Relaxed structures from a DFT study of Re on Si's site at the Lomer edge dislocation in Si (Fd-3m)

They can include metastable forms and reference structures, such as a clean host or a free molecule. Learned potentials proposed many of the starting structures, and made any amorphous part.

The defect in the dipole's cell (ReSi559, net moment 0.3 μB), relaxed in r2SCAN:
560
Lattice="19.118 -19.3038 -1.9265 19.1181 19.3038 1.9234 0 0 15.3992" pbc="T T T"
Si 29.312 -4.545 -0.053
Si 19.198 -17.25 -0.003
Si 21.213 -15.866 -0.003
Si 17.389 -15.841 -0.001
Si 15.894 -11.681 -0.003
Si 19.629 -11.738 -0.003
Si 23.469 -11.731 -0.002
Si 12.126 -11.559 -0.003
Si 25.448 -10.366 -0.002
Si 10.195 -10.292 -0.001
Si 14.051 -10.294 -0.001
Si 17.783 -10.318 -0.002
Si 21.552 -10.343 -0.003
Si 8.27 -6.471 -0.001
Si 12.112 -6.471 -0.001
Si 15.823 -6.307 -0.002
Si 19.531 -6.19 -0.003
Si 23.402 -6.16 -0.003
Si 27.352 -6.037 -0.002
Si 31.274 -6.038 -0.002
Si 10.191 -5.236 0
Si 6.488 -5.021 0
Si 13.896 -5.02 -0.001
Si 17.579 -4.812 -0.002
Si 21.398 -4.803 -0.003
Si 25.296 -4.736 -0.008
Si 33.33 -4.737 -0.009
Si 9 -1.242 -0.001
Si 11.381 -1.242 0
Si 5.409 -0.763 0
Si 14.973 -0.762 -0.001
Si 1.538 -0.708 -0.001
Si 18.847 -0.707 -0.002
Si 22.726 -0.666 -0.004
Si 35.9 -0.666 -0.006
Si 26.653 -0.558 -0.021
Si 31.977 -0.558 -0.021
Si 18.845 -18.593 1.922
Si 17.581 -14.485 1.923
Si 21.394 -14.496 1.923
Si 19.531 -13.105 1.923
Si 23.394 -13.134 1.923
Si 15.826 -12.994 1.923
Si 10.192 -9.012 1.924
Si 14.049 -9.009 1.923
Si 17.783 -8.981 1.922
Si 21.553 -8.952 1.922
Si 25.449 -8.934 1.925
Si 29.313 -8.924 1.923
Si 8.261 -7.746 1.925
Si 12.125 -7.746 1.924
Si 15.894 -7.62 1.924
Si 19.628 -7.559 1.922
Si 23.471 -7.565 1.921
Si 27.373 -7.484 1.921
Si 10.191 -3.991 1.924
Si 6.581 -3.719 1.925
Si 13.8 -3.719 1.924
Si 17.385 -3.455 1.923
Si 21.218 -3.431 1.921
Si 25.172 -3.34 1.919
Si 33.455 -3.341 1.918
Si 29.314 -3.092 1.906
Si 8.503 -2.475 1.924
Si 11.879 -2.475 1.925
Si 4.983 -2.096 1.925
Si 15.399 -2.094 1.924
Si 19.201 -2.05 1.924
Si 23.065 -2.019 1.921
Si 35.562 -2.02 1.919
Si 27.064 -1.886 1.918
Si 31.565 -1.886 1.916
Si 7.937 1.898 1.924
Si 12.446 1.897 1.925
Si 3.937 2.023 1.924
Si 16.448 2.022 1.924
Si 20.309 2.052 1.923
Si 24.104 2.097 1.923
Si 34.524 2.099 1.921
Si 27.629 2.471 1.915
Si 31.002 2.472 1.916
Si 10.191 3.114 1.924
Si 6.042 3.345 1.924
Si 14.342 3.344 1.925
Si 18.293 3.436 1.925
Si 22.122 3.46 1.926
Si 25.709 3.718 1.923
Si 32.922 3.719 1.921
Si 29.315 3.99 1.921
Si 8.258 7.486 1.924
Si 12.13 7.486 1.925
Si 16.036 7.57 1.925
Si 19.877 7.563 1.924
Si 23.611 7.621 1.923
Si 27.379 7.745 1.922
Si 10.194 8.931 1.923
Si 14.058 8.936 1.924
Si 17.954 8.958 1.924
Si 21.723 8.984 1.924
Si 25.457 9.009 1.923
Si 23.679 12.996 1.923
Si 16.105 13.142 1.923
Si 19.974 13.111 1.924
Si 18.109 14.498 1.923
Si 21.925 14.489 1.923
Si 19.197 -17.25 3.847
Si 21.212 -15.867 3.847
Si 17.388 -15.841 3.847
Si 15.894 -11.68 3.847
Si 19.629 -11.738 3.848
Si 23.469 -11.732 3.848
Si 12.125 -11.558 3.848
Si 25.447 -10.368 3.849
Si 10.195 -10.292 3.849
Si 14.05 -10.293 3.849
Si 17.783 -10.318 3.848
Si 21.551 -10.344 3.848
Si 8.27 -6.471 3.849
Si 12.112 -6.471 3.849
Si 15.824 -6.307 3.848
Si 19.531 -6.191 3.847
Si 23.4 -6.163 3.847
Si 27.355 -6.031 3.844
Si 31.272 -6.032 3.844
Si 10.192 -5.236 3.85
Si 6.488 -5.021 3.85
Si 13.896 -5.02 3.849
Si 17.579 -4.812 3.848
Si 21.398 -4.803 3.847
Si 25.292 -4.736 3.845
Si 33.334 -4.737 3.845
Si 29.313 -4.562 3.838
Si 9 -1.242 3.849
Si 11.381 -1.242 3.85
Si 5.408 -0.763 3.849
Si 14.973 -0.762 3.849
Si 1.538 -0.708 3.849
Si 18.847 -0.708 3.848
Si 22.726 -0.667 3.846
Si 35.9 -0.667 3.844
Si 26.666 -0.545 3.843
Si 31.964 -0.545 3.842
Si 7.542 0.548 3.849
Si 12.84 0.548 3.849
Si 3.6 0.67 3.849
Si 16.785 0.669 3.849
Si 20.664 0.71 3.848
Si 24.536 0.767 3.849
Si 34.094 0.768 3.847
Si 28.124 1.245 3.845
Si 30.507 1.245 3.845
Si 10.193 4.575 3.849
Si 6.169 4.743 3.849
Si 14.217 4.742 3.85
Si 18.111 4.806 3.85
Si 21.925 4.816 3.85
Si 25.609 5.019 3.847
Si 33.017 5.021 3.845
Si 29.313 5.235 3.846
Si 8.23 6.039 3.849
Si 12.155 6.038 3.849
Si 16.11 6.167 3.85
Si 19.976 6.196 3.85
Si 23.683 6.308 3.849
Si 27.394 6.471 3.847
Si 31.235 6.472 3.847
Si 17.952 10.349 3.849
Si 21.722 10.321 3.849
Si 25.454 10.294 3.848
Si 16.035 11.736 3.847
Si 19.877 11.742 3.848
Si 23.611 11.682 3.848
Si 12.135 11.819 3.848
Si 22.115 15.846 3.848
Si 18.287 15.87 3.847
Si 20.304 17.252 3.847
Si 14.058 10.368 3.852
Si 18.844 -18.593 5.773
Si 17.58 -14.486 5.772
Si 21.394 -14.496 5.772
Si 19.53 -13.106 5.772
Si 23.393 -13.135 5.772
Si 15.825 -12.994 5.772
Si 10.192 -9.012 5.774
Si 14.049 -9.009 5.773
Si 17.783 -8.981 5.773
Si 21.553 -8.952 5.772
Si 25.452 -8.93 5.772
Si 29.312 -8.923 5.772
Si 8.261 -7.746 5.775
Si 12.126 -7.746 5.774
Si 15.894 -7.62 5.774
Si 19.629 -7.559 5.773
Si 23.471 -7.565 5.772
Si 27.378 -7.476 5.772
Si 10.191 -3.991 5.774
Si 6.581 -3.719 5.774
Si 13.8 -3.719 5.774
Si 17.385 -3.456 5.772
Si 21.217 -3.433 5.772
Si 25.168 -3.341 5.772
Si 33.459 -3.342 5.772
Si 29.315 -3.11 5.772
Si 8.503 -2.475 5.774
Si 11.879 -2.475 5.775
Si 4.983 -2.096 5.774
Si 15.399 -2.094 5.774
Si 19.2 -2.05 5.774
Si 23.062 -2.018 5.773
Si 35.565 -2.019 5.771
Si 27.061 -1.889 5.773
Si 31.568 -1.889 5.772
Si 7.937 1.897 5.774
Si 12.446 1.897 5.774
Si 3.937 2.022 5.774
Si 16.449 2.022 5.774
Si 20.309 2.051 5.773
Si 24.106 2.097 5.774
Si 34.523 2.1 5.771
Si 27.628 2.475 5.772
Si 31.002 2.475 5.772
Si 10.191 3.113 5.774
Si 6.042 3.345 5.774
Si 14.343 3.344 5.775
Si 18.294 3.435 5.774
Si 22.122 3.46 5.775
Si 25.707 3.72 5.773
Si 32.923 3.721 5.771
Si 29.315 3.993 5.772
Si 8.257 7.486 5.774
Si 12.13 7.485 5.774
Si 16.037 7.569 5.776
Si 19.876 7.564 5.774
Si 23.611 7.621 5.773
Si 27.379 7.745 5.772
Si 10.194 8.931 5.774
Si 14.059 8.934 5.776
Si 17.954 8.958 5.774
Si 21.723 8.984 5.774
Si 25.457 9.01 5.773
Si 23.678 12.996 5.773
Si 16.107 13.138 5.773
Si 19.973 13.11 5.773
Si 18.108 14.499 5.773
Si 21.925 14.489 5.773
Si 19.197 -17.25 7.697
Si 21.213 -15.866 7.697
Si 17.388 -15.842 7.696
Si 15.894 -11.682 7.698
Si 19.629 -11.739 7.697
Si 23.468 -11.732 7.696
Si 12.126 -11.559 7.699
Si 25.447 -10.368 7.696
Si 10.195 -10.292 7.699
Si 14.051 -10.294 7.699
Si 17.783 -10.318 7.698
Si 21.551 -10.344 7.697
Si 8.27 -6.471 7.699
Si 12.112 -6.471 7.699
Si 15.824 -6.307 7.698
Si 19.531 -6.191 7.697
Si 23.401 -6.163 7.698
Si 27.355 -6.031 7.701
Si 31.272 -6.032 7.701
Si 10.192 -5.236 7.699
Si 6.488 -5.021 7.699
Si 13.897 -5.02 7.699
Si 17.579 -4.812 7.698
Si 21.398 -4.803 7.698
Si 25.292 -4.735 7.7
Si 33.334 -4.737 7.699
Si 29.314 -4.562 7.705
Si 9 -1.242 7.699
Si 11.381 -1.242 7.7
Si 5.408 -0.763 7.699
Si 14.973 -0.762 7.698
Si 1.538 -0.708 7.699
Si 18.847 -0.708 7.698
Si 22.726 -0.667 7.699
Si 35.9 -0.667 7.697
Si 26.666 -0.545 7.702
Si 31.964 -0.545 7.701
Si 7.542 0.548 7.699
Si 12.84 0.547 7.699
Si 3.6 0.67 7.699
Si 16.785 0.669 7.699
Si 20.664 0.71 7.699
Si 24.536 0.767 7.698
Si 34.094 0.769 7.695
Si 28.124 1.245 7.698
Si 30.506 1.244 7.698
Si 10.193 4.574 7.699
Si 6.169 4.742 7.699
Si 14.217 4.741 7.699
Si 18.111 4.805 7.699
Si 21.925 4.816 7.699
Si 25.609 5.019 7.699
Si 33.017 5.021 7.696
Si 29.313 5.235 7.698
Si 8.23 6.038 7.699
Si 12.155 6.037 7.699
Si 16.112 6.165 7.699
Si 19.976 6.196 7.699
Si 23.683 6.308 7.699
Si 27.394 6.471 7.698
Si 31.234 6.472 7.697
Si 17.953 10.349 7.699
Si 21.721 10.321 7.699
Si 25.454 10.294 7.698
Si 14.055 10.372 7.699
Si 16.035 11.736 7.699
Si 19.876 11.742 7.699
Si 23.611 11.682 7.698
Si 12.129 11.827 7.699
Si 22.115 15.846 7.698
Si 18.288 15.869 7.698
Si 20.305 17.252 7.697
Si 18.844 -18.593 9.622
Si 17.58 -14.487 9.622
Si 21.394 -14.496 9.622
Si 19.53 -13.106 9.622
Si 23.394 -13.134 9.622
Si 15.824 -12.995 9.623
Si 10.192 -9.012 9.624
Si 14.049 -9.009 9.623
Si 17.783 -8.981 9.622
Si 21.553 -8.952 9.622
Si 25.449 -8.934 9.62
Si 29.312 -8.923 9.622
Si 8.261 -7.746 9.624
Si 12.126 -7.746 9.624
Si 15.894 -7.62 9.623
Si 19.628 -7.559 9.623
Si 23.471 -7.565 9.624
Si 27.372 -7.483 9.624
Si 10.191 -3.991 9.624
Si 6.581 -3.719 9.624
Si 13.8 -3.719 9.623
Si 17.385 -3.455 9.622
Si 21.218 -3.432 9.623
Si 25.173 -3.34 9.626
Si 33.455 -3.341 9.625
Si 29.315 -3.093 9.637
Si 8.503 -2.475 9.624
Si 11.879 -2.475 9.625
Si 4.983 -2.096 9.624
Si 15.4 -2.094 9.623
Si 19.201 -2.05 9.624
Si 23.065 -2.019 9.625
Si 35.562 -2.02 9.623
Si 27.064 -1.886 9.628
Si 31.565 -1.886 9.627
Si 7.937 1.897 9.624
Si 12.446 1.897 9.624
Si 3.937 2.023 9.624
Si 16.449 2.022 9.624
Si 20.309 2.052 9.624
Si 24.104 2.097 9.623
Si 34.524 2.099 9.621
Si 27.628 2.471 9.628
Si 31.001 2.473 9.628
Si 10.191 3.113 9.624
Si 6.042 3.345 9.623
Si 14.343 3.343 9.624
Si 18.294 3.435 9.625
Si 22.122 3.46 9.623
Si 25.708 3.718 9.623
Si 32.922 3.719 9.621
Si 29.315 3.99 9.623
Si 8.257 7.486 9.623
Si 12.13 7.485 9.623
Si 16.037 7.569 9.623
Si 19.877 7.563 9.624
Si 23.611 7.621 9.624
Si 27.379 7.745 9.623
Si 10.194 8.931 9.624
Si 14.058 8.934 9.622
Si 17.954 8.957 9.624
Si 21.723 8.984 9.624
Si 25.457 9.01 9.623
Si 23.678 12.996 9.623
Si 16.107 13.138 9.624
Si 19.973 13.11 9.624
Si 18.108 14.499 9.624
Si 21.925 14.489 9.623
Si 19.198 -17.25 11.547
Si 21.213 -15.866 11.547
Si 17.387 -15.843 11.547
Si 15.894 -11.682 11.547
Si 19.629 -11.738 11.547
Si 23.469 -11.731 11.546
Si 12.126 -11.559 11.548
Si 25.447 -10.366 11.547
Si 10.195 -10.293 11.549
Si 14.051 -10.294 11.548
Si 17.783 -10.318 11.547
Si 21.551 -10.343 11.547
Si 8.27 -6.471 11.549
Si 12.112 -6.471 11.549
Si 15.823 -6.307 11.548
Si 19.531 -6.19 11.547
Si 23.402 -6.16 11.547
Si 27.353 -6.036 11.547
Si 31.274 -6.038 11.547
Si 10.191 -5.236 11.549
Si 6.488 -5.021 11.549
Si 13.896 -5.02 11.549
Si 17.579 -4.812 11.548
Si 21.398 -4.804 11.548
Si 9 -1.242 11.549
Si 11.382 -1.242 11.55
Si 5.408 -0.763 11.549
Si 14.973 -0.762 11.548
Si 1.538 -0.708 11.549
Si 18.847 -0.707 11.548
Si 22.726 -0.666 11.55
Si 35.9 -0.666 11.547
Si 7.543 0.548 11.549
Si 12.84 0.547 11.549
Si 3.6 0.67 11.549
Si 16.785 0.669 11.549
Si 20.665 0.709 11.549
Si 24.538 0.766 11.546
Si 34.092 0.768 11.544
Si 28.122 1.228 11.546
Si 30.508 1.228 11.546
Si 10.193 4.575 11.548
Si 6.169 4.743 11.548
Si 14.217 4.742 11.549
Si 18.111 4.806 11.549
Si 21.926 4.814 11.549
Si 25.61 5.017 11.549
Si 33.016 5.018 11.547
Si 29.313 5.233 11.548
Si 8.23 6.039 11.549
Si 12.155 6.038 11.549
Si 16.11 6.167 11.549
Si 19.977 6.195 11.549
Si 23.684 6.307 11.549
Si 27.394 6.47 11.548
Si 31.234 6.47 11.547
Si 17.952 10.349 11.549
Si 21.721 10.321 11.548
Si 25.454 10.294 11.548
Si 14.058 10.368 11.546
Si 19.876 11.742 11.549
Si 23.611 11.682 11.548
Si 12.135 11.819 11.55
Si 22.115 15.846 11.548
Si 18.287 15.87 11.549
Si 20.304 17.252 11.547
Si 25.296 -4.735 11.553
Si 33.33 -4.737 11.552
Si 29.314 -4.543 11.598
Si 26.653 -0.559 11.566
Si 31.975 -0.558 11.565
Si 16.035 11.736 11.55
Si 18.844 -18.593 13.472
Si 17.58 -14.487 13.472
Si 21.395 -14.495 13.472
Si 19.53 -13.106 13.472
Si 23.394 -13.134 13.472
Si 15.825 -12.995 13.472
Si 10.192 -9.012 13.473
Si 14.049 -9.009 13.473
Si 17.783 -8.981 13.472
Si 21.555 -8.951 13.472
Si 25.452 -8.931 13.472
Si 29.313 -8.923 13.472
Si 8.261 -7.746 13.474
Si 12.126 -7.746 13.474
Si 15.894 -7.62 13.473
Si 19.629 -7.559 13.472
Si 23.473 -7.564 13.472
Si 27.375 -7.481 13.472
Si 10.191 -3.991 13.474
Si 6.581 -3.719 13.474
Si 13.8 -3.719 13.473
Si 17.385 -3.456 13.472
Si 21.217 -3.432 13.472
Si 25.179 -3.328 13.472
Si 33.448 -3.33 13.471
Re 29.315 -3.115 13.473
Si 8.503 -2.475 13.474
Si 11.879 -2.475 13.474
Si 4.983 -2.096 13.474
Si 15.4 -2.094 13.473
Si 19.201 -2.05 13.473
Si 23.066 -2.022 13.473
Si 35.561 -2.022 13.471
Si 27.132 -1.929 13.473
Si 31.499 -1.927 13.471
Si 7.937 1.898 13.474
Si 12.446 1.897 13.474
Si 3.937 2.023 13.474
Si 16.448 2.022 13.474
Si 20.309 2.052 13.473
Si 24.105 2.093 13.473
Si 34.523 2.096 13.47
Si 27.631 2.465 13.472
Si 30.999 2.466 13.471
Si 10.191 3.114 13.474
Si 6.042 3.345 13.473
Si 14.343 3.344 13.474
Si 18.294 3.436 13.474
Si 22.124 3.458 13.474
Si 25.711 3.713 13.473
Si 32.92 3.715 13.471
Si 29.315 3.986 13.472
Si 8.257 7.487 13.473
Si 12.13 7.486 13.473
Si 16.036 7.57 13.473
Si 19.877 7.563 13.474
Si 23.611 7.621 13.473
Si 27.379 7.745 13.472
Si 10.194 8.931 13.474
Si 14.057 8.936 13.473
Si 17.954 8.958 13.474
Si 21.723 8.984 13.473
Si 25.456 9.009 13.473
Si 23.679 12.996 13.473
Si 16.105 13.142 13.474
Si 19.974 13.111 13.473
Si 18.109 14.499 13.474
Si 21.925 14.489 13.473
Si 7.543 0.548 15.399
Si 12.839 0.548 15.399
Si 3.601 0.67 15.399
Si 16.785 0.669 15.399
Si 20.664 0.709 15.398
Si 24.538 0.767 15.401
Si 34.093 0.768 15.398
Si 28.123 1.227 15.397
Si 30.508 1.228 15.397
Si 10.193 4.575 15.399
Si 6.169 4.743 15.398
Si 14.217 4.742 15.399
Si 18.111 4.806 15.399
Si 21.926 4.814 15.399
Si 25.61 5.017 15.396
Si 33.016 5.019 15.394
Si 29.313 5.233 15.395
Si 8.23 6.039 15.398
Si 12.155 6.038 15.399
Si 16.11 6.168 15.399
Si 19.977 6.195 15.399
Si 23.684 6.307 15.398
Si 27.394 6.47 15.397
Si 31.235 6.47 15.396
Si 17.951 10.35 15.399
Si 21.721 10.321 15.398
Si 25.454 10.294 15.397
Si 14.055 10.371 15.399
Si 16.034 11.738 15.398
Si 19.876 11.742 15.398
Si 23.611 11.682 15.398
Si 12.132 11.822 15.398
Si 22.115 15.846 15.398
Si 18.288 15.87 15.398
Si 20.305 17.252 15.397
